DFT results

Formula	Symmetry	Theory	Remark	Highest phonon wavenumber at q = 0 (without LO–TO splitting) [cm^-1]
tetragonal Ga2 Ge1 Se1	I-42d	r²SCAN	without LO-TO splitting	296